Calculated properties

Formula; Space group; Case; Method; Remark; Result
(101)-oriented alpha-cristobalite SiO2 with 4.9 Q3 Si-OH surface sites per nm²; -; "band of the C-H stretch of CH2 bonded to two C (mixed with the symmetric C-H stretch of CH2 bonded to two C; one mode per cell) at the reacting site after the step O-H* + Ir(MeCp)(chd) → O-Ir(chd)* + MeCpH (chd = 1,3-cyclohexadiene), slab model with a cell area of 1.6 nm²"; rev-vdW-DF2; "not checked against measurements; the product may have lower forms"; infrared intensity (per cell, field normal to the surface) 4.2 km/mol
zinc-blende boron nitride; -; Cr_B defect, charge +1, spin 1, about Td symmetry, nucleus: Cr with 4 N at 1.77 Å, part of the defect and with the most spin; r2SCAN on HSE06 geometries; not checked against measurements; quadrupole coupling eQVzz/h of ⁵³Cr 0.00 MHz
amorphous In-Ga oxide (In:Ga = 2:1); -; "H atom (of a hydroxyl; nearest O at 0.994 and 1.72 Å; its O has Ga at 1.87 Å (which has 5 O), In at 2.16 Å (6 O)) at interstitial H (charge -1; as a hydroxyl; nearest metals Ga at 2.4 Å, In at 2.6 Å, Ga at 2.8 Å, In at 3.0 Å and In at 3.1 Å)"; LAK on r2SCAN geometries; "such values missed their lab check, which had only other elements; a learned potential made the glass; metals trap two of the electrons, and in HSE06 such forms are almost never as stable as charge +1"; "quadrupole coupling C_Q of ²H 0.204 MHz; field-gradient asymmetry η 0.07"
*NH2 + *O → *NH + *OH on the mixed Hf/N-terminated HfN(100) surface; -; -; rev-vdW-DF2; this method missed its lab check; activation barrier from the separately adsorbed reactants 0.49 eV
cubic NiAl (nickel monoaluminide); Pm-3m; Cu-O complex (substitutional Cu and off-center substitutional O on two Ni sites), CsCl structure, 108-atom host supercell, relaxed distance 3.12 Å, ideal site distance 2.86 Å, 2 common host neighbors, O with 4 Al and 1 Ni neighbors; PBEsol on rescaled r2SCAN geometries; "not checked against measurements; may include binding to the vacancy beside O"; binding energy (positive if they attract) -0.066 eV
bare GaN(10-10); -; C atom (bonded to 3 H and C) of intact adsorbed EtSH, coverage 1.01 per nm²; r2SCAN on r2SCAN+rVV10 geometries; at best metastable, as a reacted form is lower; "Bader charge of C (ground state) 0.05 e; Bader charge of C (with the core hole, counting its charge) -1.11 e; adsorbate's gain of Bader electrons with the core hole (which overstates the charge transfer) 0.14"
cubic Ni3Al (trinickel aluminide); Pm-3m; He at a vacancy trap on the Ni sublattice; PBEsol on rescaled r2SCAN geometries; "not checked against measurements; run without spin, though r2SCAN would give the crystal moments"; "log10 of the vacancies per host atom needed to trap half of the He (100 °C) -29.0; log10 of the vacancies per host atom needed to trap half of the He (400 °C) -16.0; log10 of the vacancies per host atom needed to trap half of the He (800 °C) -10.0"
sinoite (disilicon dinitride oxide); -; nearest-neighbor Al_Si–Al_Si pair, charge -1, spin 1/2, about C1 symmetry, nucleus: Al with 1 O at 1.70 Å and 3 N at 1.81 to 1.88 Å, part of the defect, 1.88 Å from the atom with the most spin; r2SCAN on HSE06 geometries; -; "quadrupole coupling eQVzz/h of ²⁷Al 8.48 MHz; net spin on the atom (in its Voronoi cell) -0.003 electrons"
β-Si3N4(0001) with 6.0 NH2 and 6.0 NH per nm²; -; "reaction Ga-N-H* + AlMe3 → Ga-N-AlMe2* + CH4 (next cycle's ligand exchange; following N-H* + GaMe3 → N-GaMe2* + CH4 and then N-GaMe2* + NH3 → N-GaMe(NH2)* + CH4 and then N-GaMe(NH2)* + NH3 → N-Ga(NH2)2* + CH4; the grafted Ga is bonded to one N and one NH2 of the surface), 1.50 nm² cell"; r2SCAN+rVV10; -; length of the new Al-N bond in the product 1.77 Å
reaction Rh(Me-amd)(CO)2* → Rh(CO)2* + Me-amd* on Rh(111) precovered with 5.7 NH per nm²; -; 1.57 nm² cell, Me-amd: N,N'-dimethylacetamidinate; harmonic transition-state theory on RPBE//rev-vdW-DF2; "the barrier may be too high, as the path starts above the reactants' lowest state; may be too fast, as any rise to the separated fragments isn't counted"; "log10 of the forward rate constant in s⁻¹ (200 °C) 0.8; log10 of the forward rate constant in s⁻¹ (300 °C) 2.7; log10 of the forward rate constant in s⁻¹ (400 °C) 4.1; log10 of the reaction probability per collision from the gas (300 °C, if the layer doesn't block it) -14.9"
diamond-cubic Ge; Fd-3m; Ta on Ge's site, charge +1, Ta relaxed off the site, like an interstitial beside a vacancy, no free-carrier scattering; r2SCAN + T-matrix and Boltzmann transport; this method missed its lab check on dopants that give free carriers; "threshold defect concentration (lowering the lattice thermal conductivity at 300 K by 10%) 5e+18 cm⁻³; threshold defect concentration (lowering the lattice thermal conductivity at 300 K by 50%) 7.6e+19 cm⁻³"
orthorhombic HfO2 (hafnium oxide); Pca2_1; polar orthorhombic, axes b < c < a, uniaxial tension along [001], other stresses relaxed; r2SCAN meta-GGA; -; "true tensile stress (at 1% tensile strain) 3.64 GPa; true tensile stress (at 2.5% tensile strain) 9.03 GPa; true tensile stress (at 5% tensile strain) 17.6 GPa; true tensile stress (at 7.5% tensile strain) 24.5 GPa; true tensile stress (at 8.8% tensile strain) 26.5 GPa; true tensile stress (at 9.1% tensile strain) 26.6 GPa"